formula, symmetry, system, theory, remark, result
NbMoS4, P-3m1, ε_biax = -0.8% in the (0001) plane, r2SCAN+D3(BJ), -, lattice strain Δd/d_0 of the (0001) planes 0.246 %
LaCu2, P6/mmm, at 6 GPa, LAK, -, DOS within ~0.2 eV of E_F 0.569 states/eV per atom; average Fermi velocity 5.580 10⁵ m/s
ZrVSi4, P2, -, r2SCAN meta-GGA, doubtful: a label or description may not fit the structure that was computed, average distance from the V site to its first coordination shell 2.796 Å
GaAl2As3, P3m1, -, GGA-PBE, -, lowest optical-branch frequency at the BZ center (negative for an imaginary mode) 60.45 cm^-1
SrGa2In2, Imm2, -, GGA-PBE, -, cell volume per atom 26.1 Å³/atom
Ir3Al, P-3m1, -, SevenNet-0 (machine-learned potential), -, formation energy per atom -0.30 eV per atom
rock-salt vanadium mononitride, -, lattice parameters set to TiN values, r2SCAN meta-GGA, -, magnetic moment per atom 0.75 Bohr magnetons per atom
molybdenum ditelluride, -, "sheet, strained +0.5% along both in-plane axes", GGA-PBEsol, -, electron affinity 3.80 eV
Cu2AlGaS4, I-4, ε_biax = -2% in the (001) plane, GGA-PBE, without LO-TO splitting, highest Γ-point phonon frequency 429 cm^-1
Al3As2Sb, Imm2, -, GGA-PBEsol, -, largest Sb–ligand distance in the first coordination shell 2.657 Å
MgCoO2, Pmmm, -1% biaxial strain in the (100) plane, DFT-LDA, -, lattice constant a 2.875 Å; unit-cell parameter b 2.940 Å; c 4.114 Å; calculated density 5.503 g/cm^3; mean nearest-neighbour distance 2.056 Å; minimum first-shell distance around Mg 2.056 Å
Cs2Sn2Br3I3, Cmmm, "-1.5% uniaxial strain along [100], other dimensions held", r2SCAN meta-GGA, -, E_strained − E_unstrained 1.419 meV atom⁻¹; uniaxial normal stress (compression negative) -0.711 GPa